First-principles data

Crystal & Symmetry & System & Theory & Remark & Result \\
\hline
Ge2Te3 & P-31m & (10-10) surface, ending in 2 Te over Ge & r2SCAN+rVV10 & - & mean tensile surface stress (τ11 + τ22)/2 0.3 N/m \\
θ-aluminium oxide & C2/m & N–vacancy complex (N_{O}–V_{Al}) & HSE06 & N_O–v_Al(-4) may not be converged; N_O–v_Al can rearrange into a lower defect & net spin magnetic moment ms at defect charge -4 0 μ_B \\